Calculated properties

O/TiN(111) (1 ML in bulk-continuation N sites, 1/3 of the O present as OH), F atom (bonded to Ti of the surface) of reacted ClF3 (split into Cl (on Ti), 2 × F (on Ti) and HF (with H from the slab, with no bond to the surface)), coverage 1.08 per nm²
functional: RPBE ΔSCF on r²SCAN+rVV10 geometries
remark: not checked against measurements; an idealized termination; other products may be lower
ΔEB(F 1s) + Φ(adsorbate-free surface), relative to the average over 3 F bonded to Cl in gaseous ClF3: -5.88 eV

gaseous trifluoroacetic acid (CF3COOH), F atom (bonded to C; one of 3 alike), isolated molecule
functional: CCSD(T) with a fixed core hole on r²SCAN+rVV10 geometries
F 1s binding energy shift relative to F bonded to H in gas-phase HF: 0.42 eV

Si0.5Ge0.5(100) with every Si–Ge dimer saturated by OH (on Si) and H (on Ge), adjacent dimers in a row oppositely oriented, F atom (in C4F6; bonded to C; F-C 1.39 Å; one of 3 alike) of reacted hexafluorobutadiene (inserted into a surface Ge-Si bond), coverage 0.82 per nm²
functional: PBEsol ΔSCF on r²SCAN+rVV10 geometries
remark: not checked against measurements; one random arrangement of the alloy; other products may be lower
EB(F 1s) minus mean EB of the 6 F bonded to C in gaseous C4F6: -3.20 eV

bare (101) surface of anatase TiO2, F atom (bonded to C, and to Ti of the surface) of intact adsorbed octafluorocyclobutane, coverage 0.86 per nm²
functional: HSE06 ΔSCF on r²SCAN+rVV10 geometries
remark: not checked against measurements
F 1s binding energy shift relative to F bonded to C in gas-phase C4F8: -0.65 eV

clean RuAl(110) surface, F atom (bonded to Al and Ru of the surface) of reacted SF4 (split into FS (on Ru), F (on Al) and 2 × F (on Al and Ru)), coverage 1.00 per nm²
functional: PBEsol ΔSCF on r²SCAN+rVV10 geometries
remark: not checked against measurements; other products may be lower
ΔEB(F 1s) + Φ(adsorbate-free surface), relative to the average over 4 F bonded to S in gaseous SF4: -4.86 eV

AlN(10-10) surface with every topmost Al capped by one NH2 and every topmost N by one H, F atom (bonded to Al of the surface; accepting an H bond from N) of reacted WF6 (split into F5H2NW (with NH2 from the slab, on N) and F (on Al)), coverage 1.08 per nm²
functional: HSE06 ΔSCF on r²SCAN+rVV10 geometries
remark: not checked against measurements; other products may be lower
F 1s binding energy shift relative to F bonded to W in gas-phase WF6: -4.51 eV

bare monoclinic HfO2(-111), F atom (in F4W; bonded to W, and to Hf of the surface; F-W 2.25 Å, F-surface Hf 2.06 Å) of the adsorbed product of the step WF5* → WF4* + F* (earlier: WF6 dissociates at its bond to F), coverage 0.76 per nm²
functional: HSE06 ΔSCF on r²SCAN+rVV10 geometries
remark: not checked against measurements; the product may have lower forms
F 1s binding energy shift relative to F bonded to W in gas-phase WF6: -3.42 eV

Si(100)-(2×1):F with F–Si–Si–F dimers, F atom (in F4S, which has no bond to the surface; bonded to S; F-S 1.55 Å; one of 2 alike) of reacted SF6 (split into F4S (with no bond to the surface) and 2 × F (on Si)), coverage 0.85 per nm²
functional: PBEsol ΔSCF on r²SCAN+rVV10 geometries
remark: not checked against measurements; other products may be lower; less sure, as electrons probably drifted into a level that the hole pulls down
F 1s binding energy shift relative to F bonded to S in gas-phase SF6: -0.68 eV

wurtzite (B4) ZnO with a bare (10-10) surface, F atom (bonded to 3 Zn of the surface) of reacted MoF6 (split into F5MoO (with O from the slab, on Zn) and F (on Zn)), coverage 0.75 per nm²
functional: r²SCAN ΔSCF on r²SCAN+rVV10 geometries
remark: not checked against measurements; other products may be lower
F 1s binding energy shift relative to F bonded to Mo in gas-phase MoF6: -2.81 eV
F 1s binding-energy shift excluding final-state relaxation, relative to F bound to Mo in gaseous MoF6: -1.60 eV
F 1s BE shift due to final-state effects, referenced to F bound to Mo in MoF6 vapor: -1.21 eV

amorphous Al2O3 with 7.2 OH groups/nm², F atom (in F5W; bonded to W) of the adsorbed product of the step O-H* + WF6 → O-WF5* + HF, coverage 0.90 per nm²
functional: HSE06 ΔSCF on r²SCAN+rVV10 geometries
remark: not checked against measurements; one small patch, and a learned potential made the glass; the surface is metastable, as it has a lower form; the product may have lower forms; less sure, as electrons probably drifted into a level that the hole pulls down
F 1s binding energy shift relative to F bonded to W in gas-phase WF6: -3.04 eV

4H-SiC (space group P63mc), C on Si's site next to F on C's site, 4H polytype, charge -1, on the C site with 4 Si at 1.88 to 1.90 Å and the Si site with 4 C at 1.89 to 1.90 Å, atom: F with 1 Si at 1.62 Å, part of the defect
functional: HSE06 ΔSCF on r²SCAN geometries
remark: such values missed their lab check, which had only other elements
F 1s binding energy minus that of fluorine substituting for carbon in charge state +1: -2.19 eV

clean GaN(10-10) surface, F atom (bonded to C; one of 6 alike) of intact adsorbed hexafluoroacetylacetone (enol), coverage 1.01 per nm²
functional: PBEsol ΔSCF on r²SCAN+rVV10 geometries
remark: not checked against measurements; at best metastable, as a reacted form is lower
core-level F 1s binding-energy shift relative to F bonded to C in gaseous Hhfac, a mean over 6 such atoms: -1.73 eV

bare Al(111) surface, F atom (in F3S, which has no bond to the surface; bonded to S; F-S 1.68 Å) of reacted SF6 (split into F3S (with no bond to the surface) and 3 × F (on Al)), coverage 0.91 per nm²
functional: PBEsol ΔSCF on r²SCAN+rVV10 geometries
remark: not checked against measurements; other products may be lower; a charge-transfer final state, so the main line may lie higher
BE(F 1s) + Φ(adsorbate-free surface) − BE(F 1s, F bonded to S in SF6 gas): -6.48 eV

OH-terminated α-cristobalite SiO2(101) bearing 4.9 single Si–OH groups per square nanometer, F atom (bonded to Si of the surface) of reacted PF5 (split into F4HOP (with OH from the slab, with no bond to the surface) and F (on Si)), coverage 0.61 per nm²
functional: r²SCAN ΔSCF on r²SCAN+rVV10 geometries
remark: not checked against measurements; other products may be lower
EB(F 1s) minus mean EB of the 5 F bonded to P in gaseous PF5: -2.37 eV
F 1s CLS, initial-state component, relative to F bonded to P in PF5(g), 5-atom mean: -1.16 eV
final-state (screening) contribution to the F 1s binding-energy shift relative to F bonded to P in gaseous PF5, averaged over 5 such atoms: -1.21 eV